Computed values

According to HISS, MgLaPd2Al (100) in #129 (6.4 Å slab) has a theoretical E_g of 0.00 eV.
At the HISS level, La4AlInO in #107 shows a theoretical E_g of 0.00 eV.
At the HSEsol level, MgScNiCu (110) in #216 (6.6 Å slab) shows a theoretical E_g of 0.00 eV.
At the GW (G0W0 from r2SCAN) level, MnCr2O8 in #147 shows a theoretical E_g of 2.87 eV.
At the HSE06 level, Au4InSb in #216 shows a theoretical E_g of 0.00 eV.
At the PBEsol level, TaPd2Au6 (001) in #12 (12.2 Å slab) shows a theoretical E_g of 0.00 eV.
According to HSE06, LaCu2P2 (10-11) in #164 (12.1 Å slab) has a theoretical E_g of 0.00 eV.
At the HSE06 level, ordered CdS0.8Se0.2 (100) in #82 (9.3 Å slab) shows a theoretical E_g of 1.94 eV.